Computed values

crystal; space group; case; lab value; method; remark; result
In2Te2S; R-3m; -; -; PBEsol+D3(BJ); -; volume per atom 25.4 Å³/atom
GaVS4; Cmcm; +0.8% equibiaxial strain in (001); -; PBEsol; -; volume per atom 20.5 Å³/atom
BiIn2GaO6; R3; -; -; r2SCAN; -; "reciprocal of the direction-averaged inverse hole effective mass 2.559 mₑ; VRH shear modulus G 58.50 GPa; aggregate Young's modulus Y (VRH) 157.3 GPa; single-crystal elastic constant C11 280.7 GPa; single-crystal elastic constant C12 152.0 GPa"
FeBiI; Pmn21; -2.25% axial strain in the [001] direction; -; LAK; -; "DOS near E_F (about ±0.2 eV) 0.440 states/eV per atom; degree of spin polarisation around E_F -25.76 %; largest single-site spin moment (m_max) 2.507 μ_B"
Hg3ZnSe2TeS; Pm; +2% biaxial strain in the (001) plane, other dimensions held; -; PBEsol; -; "strain-induced change in total energy 7.273 meV atom⁻¹; ⟨σ_∥⟩ (tension positive) 2.081 GPa"
europium digermanide; P-3m1; -; -; PBE; doubtful; "DOS near E_F (about ±0.2 eV) 0.385 states/eV per atom; degree of spin polarisation around E_F 56.33 %"
ScGe2TaO6; P4/mmm; -; -; PBE; -; reciprocal of the direction-averaged inverse hole effective mass 1.726 mₑ
WSeTe; -; sheet, +1.2% biaxial strain in its plane; -; PBEsol; without LO-TO splitting; highest Γ-point phonon frequency 280 cm-1
GdMn2AlAs; I4mm; -; -; SevenNet-0 (machine-learned potential); -; "VRH shear modulus G 24.32 GPa; aggregate Young's modulus Y (VRH) 66.82 GPa; single-crystal elastic constant C11 104.1 GPa; single-crystal elastic constant C12 97.09 GPa; single-crystal elastic constant C13 65.49 GPa; single-crystal elastic constant C33 130.8 GPa"
SnLa2TiO6; R-3; -; -; PBEsol; -; volume per atom 14.2 Å³/atom
ReMoO6; P4mm; -; -; PBEsol; -; bulk modulus B_0 219 GPa
YInGeMoS8; I-4m2; -; -; PBEsol; -; formation energy -0.59 eV per atom
zinc blende Si0.5Ge0.5; -; -; -; LDA; doubtful; volume per atom 20.7 Å³/atom
ordered Mg0.25Cd0.25Zn0.5O; P3m1; -; -; PBEsol; -; formation energy -1.65 eV per atom
Ag2CO3; P21/m; -; -; HSE06@PBE; -; computed E_g (direct) 2.599 eV
potassium niobium oxide; P4mm; +2.25% equibiaxial strain in (001); unstrained KNbO3 (orthorhombic, Amm2): size of the birefringence = 0.1789 (single crystal, at 532 nm); LDA; doubtful; refractive index difference n_e − n_o -0.069
iron phosphorus trisulfide; C2/m; -; -; LDA+U; not the ground state; magnetic moment 0.00 μ_B/atom
alpha-quartz GeO2; P3221; at 1.5 GPa; -; PET-OMat-S (machine-learned potential); -; min. optical phonon freq. at Γ (imag. as negative) 113.5 cm-1
Co3NiSi8; C2/m; +1% equibiaxial strain in (001); -; r2SCAN; -; DOS near E_F (about ±0.4 eV) 0.251 states/eV per atom
Pb3HfNb2O9; Cmmm; -3% equibiaxial strain in (001); -; PBEsol; -; "lattice parameter a 5.593 Å; length of lattice vector b 16.65 Å; unit-cell edge length c 4.142 Å; ρ 9.729 g/cm³; average distance from each atom to its closest neighbor 2.141 Å; shortest Pb–neighbor distance in the first coordination shell 2.742 Å"
W3S4Se2; -; sheet, -1.2% biaxial strain in its plane; -; HSE06@PBE; -; computed E_g (direct) 2.409 eV
MnFePtNi; Pmmm; +3% equibiaxial strain in (010); -; PBEsol; not the ground state; "DOS near E_F (about ±0.2 eV) 1.281 states/eV per atom; mean carrier speed at the Fermi energy 2.767 10⁵ m/s; degree of spin polarisation around E_F 26.87 %; largest single-site spin moment (m_max) 2.757 μ_B; ⟨σ_∥⟩ (tension positive) 6.563 GPa"
SrY2CoO5; Immm; moments aligned ferromagnetically; -; r2SCAN; -; largest single-site spin moment (m_max) 1.793 μ_B
tantalum arsenide; I41md; +1% equibiaxial strain in (001); -; PBEsol; -; "strain-induced change in total energy 3.174 meV atom⁻¹; ⟨σ_∥⟩ (tension positive) 3.262 GPa"
titanium orthosilicate; P2; +1.6% strain along [010], no Poisson relaxation; -; PBEsol; -; "strain-induced change in total energy 0.244 meV atom⁻¹; axial stress under uniaxial loading (tensile positive) 0.677 GPa"
CaBe2Ge2-type SrPt2As2; -; -; -; LDA; doubtful: it includes the strain energy of another functional's geometry; formation energy -0.78 eV per atom
Ge2Ga2S5; P-3m1; -; -; rev-vdW-DF2; -; formation energy -0.50 eV per atom
BeZn2S2Se; P3m1; -; -; PBE; -; formation energy -0.77 eV per atom
Sr2AlBiO6; P4/mmm; in the Sr2AlTaO6 lattice; -; WC; -; DOS near E_F (about ±0.2 eV) 0.025 states/eV per atom
Ta3VO10; Pm; -; -; r2SCAN; -; "lattice parameter a 3.896 Å; length of lattice vector b 3.791 Å; unit-cell edge length c 12.72 Å; ρ 6.665 g/cm³; average distance from each atom to its closest neighbor 1.848 Å; angle β between the conventional lattice vectors a and c 90.50 °"
CsKGe2Br6; Pm; -; -; r2SCAN; -; conduction-band effective mass 0.59 mₑ
PbFCl-type BaFI; -; -2.25% axial strain in the [110] direction; -; PBEsol; doubtful: it relaxed to a cell whose proportions differ from the given one's by over 8%; computed E_g (direct) 3.678 eV